gas-phase silylation TaH3Cp2 + SiH4 → TaH3(SiH3)Cp + CpH by transition-state theory with Eckart tunneling on r2SCAN-D4//ωB97X-D3(BJ) (remark: not checked against measurements) => log10 rate constant (cm3 molecule-1 s-1, 100 °C, high-P limit) -42.8, log10 rate constant (cm3 molecule-1 s-1, 200 °C, high-P limit) -35.0, log10 rate constant (cm3 molecule-1 s-1, 300 °C, high-P limit) -30.6, log10 rate constant (cm3 molecule-1 s-1, 400 °C, high-P limit) -27.9